Formula  Space group  Case  Functional  Remark  Result
BiSbTe3  #10  Sb-site Zr, atomically ordered alloy  HSE06 hybrid DFT  a further charge may be stable; this method missed its lab check  highest stable charge 1 e; lowest stable charge 0.00 e
Ni3Al (trinickel aluminide)  #221  interstitial I atom, most stable site, I takes a site of Al and pushes that atom out, I next to 12 Ni, one Al atom moved from its own site to a site of Ni, host Ni displaced off the lattice sites, I taken from I2 gas  r2SCAN meta-GGA  not checked against measurements; run without spin, though r2SCAN would give the crystal moments; the lowest interstitial has a host atom off its site, which may take a high barrier to reach; in the undisturbed crystal it would dissolve less, bind to vacancies much more strongly and perhaps move faster; the small cell strains the interstitial, raising its energy  solution energy (without zero-point energy) 6.50 eV; solution energy (with zero-point energy) 6.52 eV
a-InGaZnO (In:Ga:Zn = 5:1:3)  -  O atom (bonded to 2 In and 2 Zn; 3.58 Å from the defect) at interstitial H (charge -1; as a hydroxyl; nearest metals In at 2.5 Å, In at 2.5 Å, Zn at 2.5 Å, In at 2.6 Å and In at 2.7 Å)  LAK on r2SCAN geometries  such values missed their lab check; a learned potential made the glass; it may ionize in a larger cell; metals trap two of the electrons, and in HSE06 such forms are almost never as stable as charge +1; includes a lasting rearrangement of the glass  quadrupole coupling C_Q of ¹⁷O 2.75 MHz
a Ga vacancy near the interface of Al2SiO5 on GaN(0001)  -  0.8 Å into the GaN from interface 1, the Ga face, (0001), of GaN against Al2SiO5, at a site bonded to 3 N + 1 O  TASK  one site in one model; a metastable level in HSE06; a broken-symmetry spin state; the same calculation in HSE06 missed its lab check  transition level above valence band of GaN (+1/0) 0.40 eV; transition level above valence band of GaN (0/-1) 0.70 eV
β-Si3N4(0001) with 6.0 NH2 and 6.0 NH per nm²  -  band of the antisymmetric Si-N stretch of N bonded to Hf and two Si (one mode per cell) at the reacting site after the step N-H* + N-HfCl3* → (N)2HfCl2* + HCl (earlier: HfCl4 binds at N-H and loses Cl as HCl), 1.5 nm² cell  DFT (PBEsol)  not checked against measurements; another conformer than in r2SCAN+rVV10; the product may have lower forms  infrared intensity (per cell, field normal to the surface) 45 km/mol
gaseous TiH(iPr)3  -  name: hydridotriisopropyltitanium  ωB97M-V//ωB97X-D3(BJ)  -  change in the cation's energy on relaxing from the neutral's geometry (the cation is rearranged) -2.95 eV; change in the anion's energy on relaxing from the neutral's geometry -0.45 eV
a-InGaZnO (In:Ga:Zn = 1:2:1)  -  O atom (bonded to 2 In and 2 Zn; 3.44 Å from the defect) at an O vacancy with one H 3.5 Å away (charge -1; as H on metal; the missing O was bonded to 1 In and 2 Ga; the metals nearest to the vacant site are In at 1.5 Å, Ga at 1.7 Å, In at 2.6 Å, Ga at 2.9 Å and Ga at 3.2 Å)  LAK on r2SCAN geometries  such values missed their lab check; a learned potential made the glass; metals trap two of the electrons, and in HSE06 such forms are almost never as stable as charge +1  quadrupole coupling C_Q of ¹⁷O -2.07 MHz
La2O3(0001) (hexagonal, hydroxylated, 10.0 OH/nm²)  -  band of the antisymmetric La-O stretch of OH bonded to three La (mixed with the bend of OH bonded to three La; 4 modes per cell), simulation cell of 1.2 nm²  r2SCAN+rVV10  one of several forms of this termination  mean length of the stretching bonds 2.487 Å; Cartesian force constant between the bond's two atoms (along the bond) 2.6 eV/Å²
scission of the Si-O bond of Si(CH3)3-OSi(OH)3 by water with the help of H3PO4 in aqueous medium, with Si(CH3)3-OSi(OH)3 a cluster model of a silylated oxide or low-k film  -  direct mechanism with no adduct intermediate, 3 additional explicit waters, etchant concentration 1 mol/L  ωB97M-V/C-PCM//B3LYP-D4  this method missed its lab check  Gibbs energy of the reactant complex relative to the separated reactants (25 °C) 24.2 kJ/mol
H2F3⁻ attack on a Si(OH)F2-OSi(OH)3 cluster representing SiO2 with Si–O bond rupture in aqueous medium  -  extra explicit waters: 3, etchant: 1 M, mechanism: associative  ωB97M-V/SMD//B3LYP-D4  this method missed its lab check; the change with temperature is unreliable  Gibbs energy barrier at 80 °C (largest rise from the reactants or any minimum reached first) 29.6 kJ/mol; log10 of the Eyring rate per bond in s⁻¹ (80 °C, 1 mol/L of etchant) 8.5
corundum (alumina)  -  Al-site Ga paired with an O vacancy, charge +1, spin 1/2, about C1 symmetry, nucleus: Al with 5 O at 1.78 to 1.96 Å, 2.88 Å from the atom with the most spin  DD-PBE0 on HSE06 geometries  this charge is never the stable one  quadrupole coupling eQVzz/h of ²⁷Al 5.66 MHz; net spin on the atom (in its Voronoi cell) 0.078 electrons
β-Ga2O3  C2/m  Pb on Ga's site, charge -1, on the Ga site with 6 O at 1.94 to 2.07 Å, atom: Ga with 6 O at 1.90 to 2.05 Å, 3.1 Å from the defect  r2SCAN meta-GGA  -  Bader charge of Ga (ground state) 1.99 e; change in the Bader charge of Ga (from the perfect crystal) -0.01 e